{"formula": "SrO₂", "sg": "Pnma", "case": "conduction electrons", "xc": "r²SCAN+SOC", "Seebeck coefficient at 900 K and a carrier concentration of 1e+18 cm⁻³ [uV/K]": -715, "Seebeck coefficient at 900 K and a carrier concentration of 1e+19 cm⁻³ [uV/K]": -517, "Seebeck coefficient at 900 K and a carrier concentration of 1e+20 cm⁻³ [uV/K]": -321, "Seebeck coefficient at 900 K and a carrier concentration of 1e+21 cm⁻³ [uV/K]": -137}
{"formula": "InSbS₃", "sg": "Pnma", "case": "conduction electrons", "xc": "HSE06+SOC", "Seebeck coefficient at 900 K and a carrier concentration of 1e+18 cm⁻³ [uV/K]": -596, "Seebeck coefficient at 900 K and a carrier concentration of 1e+19 cm⁻³ [uV/K]": -398, "Seebeck coefficient at 900 K and a carrier concentration of 1e+20 cm⁻³ [uV/K]": -207, "Seebeck coefficient at 900 K and a carrier concentration of 1e+21 cm⁻³ [uV/K]": -74}
{"formula": "SrZn(SeO4)2", "sg": "R-3", "case": "electrons", "xc": "r²SCAN+SOC", "Seebeck coefficient at 900 K and a carrier concentration of 1e+18 cm⁻³ [uV/K]": -542, "Seebeck coefficient at 900 K and a carrier concentration of 1e+19 cm⁻³ [uV/K]": -346, "Seebeck coefficient at 900 K and a carrier concentration of 1e+20 cm⁻³ [uV/K]": -163}
{"formula": "CsAuSe₃", "sg": "C2/c", "case": "valence-band holes", "xc": "HSE06+SOC", "Seebeck coefficient at 900 K and a carrier concentration of 1e+18 cm⁻³ [uV/K]": 701, "Seebeck coefficient at 900 K and a carrier concentration of 1e+19 cm⁻³ [uV/K]": 503, "Seebeck coefficient at 900 K and a carrier concentration of 1e+20 cm⁻³ [uV/K]": 310, "Seebeck coefficient at 900 K and a carrier concentration of 1e+21 cm⁻³ [uV/K]": 144}
{"formula": "BiInS3", "sg": "Pnma", "case": "electrons", "xc": "HSE06+SOC", "Seebeck coefficient at 900 K and a carrier concentration of 1e+18 cm⁻³ [uV/K]": -576, "Seebeck coefficient at 900 K and a carrier concentration of 1e+19 cm⁻³ [uV/K]": -378, "Seebeck coefficient at 900 K and a carrier concentration of 1e+20 cm⁻³ [uV/K]": -191, "Seebeck coefficient at 900 K and a carrier concentration of 1e+21 cm⁻³ [uV/K]": -61}
{"formula": "cubic Rb2TiF6", "sg": "Fm-3m", "case": "holes", "xc": "r²SCAN+SOC", "remark": "The holes are so heavy that they may hop rather than move in bands, which the calculation assumes", "Seebeck coefficient at 900 K and a carrier concentration of 1e+18 cm⁻³ [uV/K]": 914, "Seebeck coefficient at 900 K and a carrier concentration of 1e+19 cm⁻³ [uV/K]": 715, "Seebeck coefficient at 900 K and a carrier concentration of 1e+20 cm⁻³ [uV/K]": 517, "Seebeck coefficient at 900 K and a carrier concentration of 1e+21 cm⁻³ [uV/K]": 318}
{"formula": "Ca₅As₃F", "sg": "I4/mcm", "case": "valence-band holes", "xc": "HSE06+SOC", "Seebeck coefficient at 900 K and a carrier concentration of 1e+18 cm⁻³ [uV/K]": 605, "Seebeck coefficient at 900 K and a carrier concentration of 1e+19 cm⁻³ [uV/K]": 409, "Seebeck coefficient at 900 K and a carrier concentration of 1e+20 cm⁻³ [uV/K]": 229, "Seebeck coefficient at 900 K and a carrier concentration of 1e+21 cm⁻³ [uV/K]": 86}
{"formula": "RbVO2(IO3)2", "sg": "P-1", "case": "electrons", "xc": "HSE06+SOC", "remark": "The electrons are so heavy that they may hop rather than move in bands, which the calculation assumes", "Seebeck coefficient at 900 K and a carrier concentration of 1e+18 cm⁻³ [uV/K]": -785, "Seebeck coefficient at 900 K and a carrier concentration of 1e+19 cm⁻³ [uV/K]": -587, "Seebeck coefficient at 900 K and a carrier concentration of 1e+20 cm⁻³ [uV/K]": -388, "Seebeck coefficient at 900 K and a carrier concentration of 1e+21 cm⁻³ [uV/K]": -188}
{"formula": "TiSnO₄", "sg": "Cm", "case": "conduction electrons", "xc": "HSE06+SOC", "Seebeck coefficient at 900 K and a carrier concentration of 1e+18 cm⁻³ [uV/K]": -682, "Seebeck coefficient at 900 K and a carrier concentration of 1e+19 cm⁻³ [uV/K]": -484, "Seebeck coefficient at 900 K and a carrier concentration of 1e+20 cm⁻³ [uV/K]": -290, "Seebeck coefficient at 900 K and a carrier concentration of 1e+21 cm⁻³ [uV/K]": -120}
{"formula": "FePSe", "sg": "P2₁/c", "case": "conduction electrons", "xc": "r²SCAN+SOC", "remark": "The undoped crystal's own electrons and holes change the coefficient by 10 μV/K or more up to 10¹⁹ per cm³ at 900 K, and the second set's often at heavier doping and lower temperature too. Those values hang on the gap, and on giving electrons and holes the same relaxation time. r2SCAN usually makes a gap too narrow", "Seebeck coefficient at 900 K and a carrier concentration of 1e+18 cm⁻³ [uV/K]": -434, "Seebeck coefficient at 900 K and a carrier concentration of 1e+19 cm⁻³ [uV/K]": -648, "Seebeck coefficient at 900 K and a carrier concentration of 1e+20 cm⁻³ [uV/K]": -474, "Seebeck coefficient at 900 K and a carrier concentration of 1e+21 cm⁻³ [uV/K]": -276}
{"formula": "WO₃", "sg": "P4̄2₁m", "case": "valence-band holes", "xc": "HSE06+SOC", "Seebeck coefficient at 900 K and a carrier concentration of 1e+18 cm⁻³ [uV/K]": 793, "Seebeck coefficient at 900 K and a carrier concentration of 1e+19 cm⁻³ [uV/K]": 594, "Seebeck coefficient at 900 K and a carrier concentration of 1e+20 cm⁻³ [uV/K]": 397, "Seebeck coefficient at 900 K and a carrier concentration of 1e+21 cm⁻³ [uV/K]": 210}
{"formula": "KGaH₂", "sg": "Cmcm", "case": "conduction electrons", "xc": "r²SCAN+SOC", "Seebeck coefficient at 900 K and a carrier concentration of 1e+18 cm⁻³ [uV/K]": -506, "Seebeck coefficient at 900 K and a carrier concentration of 1e+19 cm⁻³ [uV/K]": -312, "Seebeck coefficient at 900 K and a carrier concentration of 1e+20 cm⁻³ [uV/K]": -148}
{"formula": "BaSnO2", "sg": "P21/c", "case": "electrons", "xc": "HSE06+SOC", "Seebeck coefficient at 900 K and a carrier concentration of 1e+18 cm⁻³ [uV/K]": -616, "Seebeck coefficient at 900 K and a carrier concentration of 1e+19 cm⁻³ [uV/K]": -419, "Seebeck coefficient at 900 K and a carrier concentration of 1e+20 cm⁻³ [uV/K]": -231, "Seebeck coefficient at 900 K and a carrier concentration of 1e+21 cm⁻³ [uV/K]": -88}
{"formula": "BaGe₂O₅", "sg": "Cmce", "case": "conduction electrons", "xc": "r²SCAN+SOC", "Seebeck coefficient at 900 K and a carrier concentration of 1e+18 cm⁻³ [uV/K]": -497, "Seebeck coefficient at 900 K and a carrier concentration of 1e+19 cm⁻³ [uV/K]": -302, "Seebeck coefficient at 900 K and a carrier concentration of 1e+20 cm⁻³ [uV/K]": -127}
{"formula": "ordered Hf₀.₅Ti₀.₅O₂", "sg": "P1", "case": "conduction electrons", "xc": "HSE06+SOC", "remark": "The electrons are so heavy that they may hop rather than move in bands, which the calculation assumes", "Seebeck coefficient at 900 K and a carrier concentration of 1e+18 cm⁻³ [uV/K]": -798, "Seebeck coefficient at 900 K and a carrier concentration of 1e+19 cm⁻³ [uV/K]": -600, "Seebeck coefficient at 900 K and a carrier concentration of 1e+20 cm⁻³ [uV/K]": -401, "Seebeck coefficient at 900 K and a carrier concentration of 1e+21 cm⁻³ [uV/K]": -203}
{"formula": "wurtzite BeSe", "sg": "P63mc", "case": "electrons", "xc": "r²SCAN+SOC", "Seebeck coefficient at 900 K and a carrier concentration of 1e+18 cm⁻³ [uV/K]": -756, "Seebeck coefficient at 900 K and a carrier concentration of 1e+19 cm⁻³ [uV/K]": -558, "Seebeck coefficient at 900 K and a carrier concentration of 1e+20 cm⁻³ [uV/K]": -363, "Seebeck coefficient at 900 K and a carrier concentration of 1e+21 cm⁻³ [uV/K]": -183}